DFT results

Within r²SCAN-D4/SMD//B3LYP-D4, the aqueous reaction Si(NH2)3-NH2 + HF2⁻ (Si–N scission, SiN_x cluster model) (extra explicit waters: 2, etchant: 1 M, mechanism: associative) (remark: this method missed its lab check; the change with temperature is unreliable; ωB97M-V's Si-N barriers are far below those from measured etch rates) is found to have a log10 of the reaction rate per bond in 1/s from the Eyring equation at 80 °C with 1 M etchant of 5.8.